Simulation summary

In<sub>2</sub>Sn<sub>2</sub>BiSb [P-4m2, #115] was studied in HSE06 (remark: doubtful: it includes the strain energy of another functional's geometry), where its mixing energy relative to InSnBi and InSnSb in the F-43m structure equals -1.219 meV/atom.